Task: estimate the DFT-r2SCAN result for HgBeSe2(110) in I-42d.
Answer: γ_surf 0.33 J/m2

Task: estimate the DFT-r2SCAN result for CuGaCr4Te8 in F-43m (remark: the magnetic order is undecided).
Answer: highest magnetic moment on any atom 3.14 Bohr magnetons, saturation magnetisation μ_0M_s 0.38 T, Fermi-level spin polarization magnitude 34 % and energy gain of the FM state over the most stable alternative spin configuration 2 meV per magnetic atom

Q: What does DFT-HSE06 give for Ba2ZnO3 in C2/c?
A: The theoretical minimum direct band gap is 4.42 eV.

Q: What does DFT-r2SCAN give for ScRhSi2 in Pnma?
A: The density ρ is 5.61 g/cm³, the energy relative to the most stable decomposition products is -33 meV atom⁻¹, the cohesive energy per atom is 5.65 eV per atom and the Fermi-level density of states is 0.17 per eV per atom.
Experimentally, it has a density of 5.62 g/cm³ (ordered YZn3 type, from lattice constants, X-ray diffraction).